First-principles data

Crystal & Space group & Case & Method & Remark & Result \\
\hline
Be$_4$NiZn & F$\bar{4}$3m, No. 216 & - & r2SCAN & - & total magnetic moment per atom 0.0 μB per atom \\
TiTaO3N & P21 & - & r2SCANh & - & static dielectric constant ε$_0$ 52 \\
6R-S$_2$Ta & - & - & r2SCAN+rVV10, for the best-conducting or the mean polarisation & above a zero of ε1 at 1.35 eV that is too damped to count & ħω_p of the lowest plasmon (most conductive polarisation or polarisation average) 21.74 eV \\
As$_2$Cd$_3$HgIn$_2$S$_4$ & Pmn2$_1$, No. 31 & - & HSE06 & - & cell volume per atom 27 Å³/atom \\
F$_{15}$Hf$_2$LuZn$_2$ & C222, No. 21 & - & PBE0 & - & calculated energy gap 9.3 eV \\
B$_4$NiV$_4$ & C2/m, No. 12 & - & PBEsol & - & electrical resistivity at 300 K 25 micro-ohm cm \\
GeN$_2$Zn & Pmc2$_1$, No. 26 & - & HSE06 with spin-orbit coupling where it matters, at 300 K & - & n-type DOS effective mass m$_d$* at the HSE06 level 0.22 mₑ \\
CdCu$_3$ & P6$_3$/mmc, No. 194 & - & r2SCAN & - & cell volume per atom 14 Å³/atom \\
Nb$_3$W & Fm$\bar{3}$m, No. 225 & - & r2SCAN & - & modulus of rigidity 37 GPa; elastic modulus (E) 105 GPa \\
Fe$_7$Te$_6$ & Cmm2, No. 35 & - & r2SCAN & - & crystallographic density D$_x$ 6.20 g/cm3; energy relative to competing phases 21 meV/atom; cohesive energy E$_c$ 3.66 eV atom⁻¹; density of states at the Fermi energy 0.34 per eV per atom \\
half-Heusler BiNiZr & - & - & r2SCAN & - & total magnetic moment per atom 0.0 μB per atom \\
GaSbSe & Pnma, No. 62 & wavelength: 980, thickness: 1000, diameter: 20, bias: 1, gap: HSE06, bands: hse06 & a photodiode's simulation (drift-diffusion, with HSE06's gap and carriers and r2SCAN+rVV10's spectrum) & - & quantum efficiency at a wavelength of 980 nm 0.00 %; bandwidth-efficiency product 0.00 GHz \\
BaSnSr & Pnma, No. 62 & - & r2SCAN & - & E$_f$ -0.8 eV atom⁻¹ \\
CrF$_2$ & P2$_1$/c, No. 14 & - & r2SCAN+U & - & total magnetic moment per atom 1.3 μB per atom \\
C$_2$Hf$_8$O & C2/m, No. 12 & - & anisotropic Eliashberg theory in r2SCAN & - & anisotropic Eliashberg T$_c$ (r2SCAN) 0.0 K \\
CeHfO$_4$ & I4$_1$/a, No. 88 & - & HSE06 & - & calculated energy gap 3.6 eV \\